First-principles data

According to ωB97M-V/SMD//B3LYP-D4, the acid attack by aqueous H3O⁺ on Si(OH)2F-OH that hydrolyzes its Si-O bond (3 additional explicit water molecules, 1 M etchant, associative mechanism) (remark: this method missed its lab check; in ωB97M-V/SMD it lies below a neighboring minimum, so is no barrier from that side; probably too high, as the hydronium must stay beside the bond) has a Gibbs energy of the first transition state relative to the separated reactants (Si-O forms, 25 °C) of 60.0 kJ/mol, a Gibbs energy of the second transition state relative to the separated reactants (H transfer, 25 °C) of 58.1 kJ/mol and a Gibbs energy of the third transition state relative to the separated reactants (H transfer, 25 °C) of 59.5 kJ/mol.
According to LC-ωPBE-D3(BJ)/SMD//B3LYP-D4, H3PO4-promoted Si–O hydrolysis in water of Si(CH3)(OH)2-OH (a cluster model of low-k organosilicate glass) (3 additional explicit water molecules, 1 M etchant, associative mechanism) (remark: this method missed its lab check; in ωB97M-V/SMD it lies below a neighboring minimum, so is no barrier from that side) has a Gibbs energy of the first transition state relative to the separated reactants (Si-O forms and 2 H transfers, 25 °C) of 76.0 kJ/mol.
According to ωB97M-V/C-PCM//B3LYP-D4, the aqueous cleavage of the Ge-H bond of GeH2(GeH3)-H (a cluster model of germanium) by OH⁻ with N(CH3)4⁺ (3 further explicit waters, etchant at 1 mol/L, its parts already together, direct path with no adduct) (remark: this method missed its lab check; no saddle was found, so a constrained structure stands in for it) has a Gibbs energy of the first transition state relative to the separated reactants (Ge-O forms and Ge-H breaks, 25 °C) of 118.4 kJ/mol.
According to LC-ωPBE-D3(BJ)/SMD//B3LYP-D4, SiH(OSiH3)(SiH3)-SiH3 as a cluster model of native oxide on Si, Si-Si bond oxidized by H2O2(aq) with NH3(aq) (stepwise oxidation by 1 molar preassociated etchant with 3 added explicit waters) (remark: this method missed its lab check; in ωB97M-V/SMD it lies below a neighboring minimum, so is no barrier from that side) has a Gibbs energy of the first transition state relative to the separated reactants (Si-O forms and H transfer, 25 °C) of 34.2 kJ/mol.
At the PBE0-D3(BJ)/SMD//B3LYP-D4 level, the aqueous oxidation of the Si-Ge bond of Si(OH)2-Ge on an edge of a ten-atom cage cut from silicon and capped with H, as on a (100) face, with Si elsewhere (a cluster model of SiGe) by H2O2 (3 extra explicit H2O, [etchant] = 1 M, multistep oxidation pathway) (remark: this method missed its lab check; in ωB97M-V/SMD it lies below a neighboring minimum, so is no barrier from that side) shows a Gibbs energy of the first transition state relative to the separated reactants (Si-O forms and H transfer, 25 °C) of 55.0 kJ/mol.
According to LC-ωPBE-D3(BJ)/SMD//B3LYP-D4, F⁻-induced Si-Ge bond rupture in Si(OSiH3)2(GeH3)-GeH3 in water, a cluster model of SiGe covered by its native oxide (3 additional explicit water molecules, 1 M etchant, associative mechanism) (remark: this method missed its lab check) has a Gibbs energy of the first transition state relative to the separated reactants (Si-F forms, 25 °C) of 43.6 kJ/mol.
At the ωB97M-V/SMD//B3LYP-D4 level, the aqueous cleavage of the Si-O bond of Si(CH3)(OH)2-OSiH3 (a cluster model of a low-k organosilicate) by H2O2 (keeping its O-O bond) (3 additional explicit water molecules, 1 M etchant, associative mechanism) (remark: this method missed its lab check; in ωB97M-V/SMD it lies below a neighboring minimum, so is no barrier from that side) shows a Gibbs energy of the first transition state relative to the separated reactants (Si-O forms and 2 H transfers, 25 °C) of 96.6 kJ/mol and a Gibbs energy of the second transition state relative to the separated reactants (H transfer, 25 °C) of 97.8 kJ/mol.
According to ωB97M-V/C-PCM//B3LYP-D4, the aqueous cleavage of the Si-O bond of SiF3-OSiH3 (a cluster model of SiO2) by H2SO4 (3 further explicit waters, etchant at 1 mol/L, its parts already together, associative path) (remark: this method missed its lab check) has a Gibbs energy of the first transition state relative to the separated reactants (Si-O forms, 25 °C) of 39.7 kJ/mol and a Gibbs energy of the first intermediate relative to the separated reactants (adduct, 25 °C) of 35.8 kJ/mol.
At the ωB97M-V/C-PCM//B3LYP-D4 level, the aqueous cleavage of the In-N bond of [In(OH)3-NH2]⁻ (a cluster model of InN in an alkali) by HF (3 further explicit waters, etchant at 1 mol/L, a path on which the metal first binds the new group) (remark: this method missed its lab check; includes the metal's uptake of water; the metal may hold too few waters) shows a Gibbs energy of the first transition state relative to the separated reactants (In-F forms, 25 °C) of -66.2 kJ/mol and a Gibbs energy of the product complex relative to the separated reactants (25 °C) of -81.9 kJ/mol.
According to r2SCAN-D4/SMD//B3LYP-D4, the aqueous cleavage of the Si-O bond of Si(OH)3-OC2H5 (a cluster model of deposited SiO2) by water (helped by H3PO4) (3 additional explicit water molecules, 1 M etchant, associative mechanism) (remark: this method missed its lab check; in ωB97M-V/SMD it lies below a neighboring minimum, so is no barrier from that side) has a Gibbs energy of the first transition state relative to the separated reactants (Si-O forms and H transfer, 25 °C) of 50.9 kJ/mol and a Gibbs energy of the third transition state relative to the separated reactants (Si-O breaks, 25 °C) of 60.7 kJ/mol.
According to PBE0-D3(BJ)/SMD//B3LYP-D4, the aqueous oxidation of the Si-Si bond of SiH(OH)-SiH2 in the ring SiH(OH)(SiH2)5 (a cluster model of amorphous silicon) by peracetic acid (3 extra explicit H2O, [etchant] = 1 M, multistep oxidation pathway) (remark: this method missed its lab check; in ωB97M-V/SMD it lies below a neighboring minimum, so is no barrier from that side) has a Gibbs energy of the first transition state relative to the separated reactants (Si-O forms and 2 H transfers, 25 °C) of 62.8 kJ/mol.
At the r2SCAN-D4/SMD//B3LYP-D4 level, the aqueous cleavage of the Ge-Ge bond of GeH2(GeH3)-GeH3 (a cluster model of germanium) by OH⁻ (2 further explicit waters, etchant at 1 mol/L, direct path with no adduct) (remark: this method missed its lab check; no saddle was found, so a constrained structure stands in for it) shows a Gibbs energy of the first transition state relative to the separated reactants (Ge-O forms, Ge-Ge breaks and H transfer, 25 °C) of 83.7 kJ/mol.